[PBEsol on HSE06 geometries] baddeleyite-type HfO2, (In_Hf–Vac_O) defect complex, charge 0, spin 1/2, on the O site with 3 Hf at a mean 2.08 Å, about C1 symmetry, nucleus: O with 3 Hf at 2.10 to 2.21 Å and 1 In at 2.29 Å, 2.29 Å from the atom with the most spin (remark: this charge is never the stable one): isotropic ¹⁷O hyperfine coupling a = -22.1 MHz, axial ¹⁷O hyperfine coupling b (A∥ = a + 2b) = -3.32 MHz, quadrupole coupling eQVzz/h of ¹⁷O = -1.55 MHz, net spin on the atom (in its Voronoi cell) = 0.031 electrons